When InGaS2 (P-6m2) is calculated with PBE+D3(BJ), the lowest optical phonon frequency at Γ (imaginary shown as negative) is 22.14 1/cm.
When tetragonal yttrium oxychloride (P4/nmm) ((110) in-plane biaxial strain of +4.5%) is calculated with PBE, the lowest optical phonon frequency at Γ (imaginary shown as negative) is 36.21 1/cm, the one-third of the trace of the high-frequency dielectric tensor is 4.102 and the orientationally averaged refractive index in the long-wavelength limit is 2.025.
When ordered Ga0.2Al0.8As (R3m) is calculated with PET-OMat-S (machine-learned potential), the lowest optical phonon frequency at Γ (imaginary shown as negative) is 47.13 1/cm.
We ran r²SCAN on CaMg2Bi2 intermetallic (P-3m1) (+1% equibiaxial strain in (0001), other strain components zero) and found that its lowest optical phonon frequency at Γ (imaginary shown as negative) is 57.32 1/cm.
When Nb5MoC3As3 (P3m1) is calculated with PET-MAD-S 1.6 (machine-learned potential), the lowest optical phonon frequency at Γ (imaginary shown as negative) is 56.23 1/cm.
When platinum monosulfide (PtS) (P42/mmc) ((100) in-plane biaxial strain of -3%) is calculated with GFN1-xTB (tight binding), the lowest optical phonon frequency at Γ (imaginary shown as negative) is 75.53 1/cm.
In experiments on unstrained MgO (rocksalt, Fm-3m), the electronic permittivity is 2.94. We ran PBE on h-MgO (P63/mmc) (+2.25% uniaxial strain along [0001], other dimensions held) and found that its lowest optical phonon frequency at Γ (imaginary shown as negative) is 275.1 1/cm and its one-third of the trace of the high-frequency dielectric tensor is 3.004.
When fluorite-type PtIn2 is calculated with PBE, the lowest optical phonon frequency at Γ (imaginary shown as negative) is 126.5 1/cm.
We ran CHGNet 0.3.0 (machine-learned potential) on CoAl3 intermetallic (Pm-3m) ([111] axis strained uniaxially by +1.5%) and found that its lowest optical phonon frequency at Γ (imaginary shown as negative) is -81.79 1/cm.
As measured, unstrained SiO2 (α-quartz, P3121) has an electronic permittivity of 2.4. We ran PBE on stishovite (silicon dioxide) ([110] axis strained uniaxially by +1.2%) and found that its lowest optical phonon frequency at Γ (imaginary shown as negative) is 224.8 1/cm and its one-third of the trace of the high-frequency dielectric tensor is 3.476.
We ran MACE-MPA-0 (machine-learned potential) on cubic perovskite calcium titanium oxide and found that its lowest optical phonon frequency at Γ (imaginary shown as negative) is -129.3 1/cm.
We ran PET-MAD-S 1.6+D3(BJ) (machine-learned potential) on Al4Se3S (P3m1) and found that its lowest optical phonon frequency at Γ (imaginary shown as negative) is 22.02 1/cm.
When B7N6Sb (I-4m2) is calculated with SevenNet-l3i5 (machine-learned potential), the lowest optical phonon frequency at Γ (imaginary shown as negative) is 56.81 1/cm.
We ran PET-MAD-S 1.6 (machine-learned potential) on Na2AgBi3S6 (sodium silver bismuth sulfide) (C2/m) and found that its lowest optical phonon frequency at Γ (imaginary shown as negative) is 29.53 1/cm.
When AgCuCl2 (P3m1) is calculated with LDA, the lowest optical phonon frequency at Γ (imaginary shown as negative) is 24.16 1/cm.
We ran PET-OMAD-S (machine-learned potential) on ordered Cd0.5Hg0.5S0.5Te0.5 (R3m) and found that its lowest optical phonon frequency at Γ (imaginary shown as negative) is 19.82 1/cm.